formula, symmetry, system, method, work function [eV]
InAuHf, I4/mmm, "(110) face, t_film = 4.8 Å", DFT-PBEsol, 4.30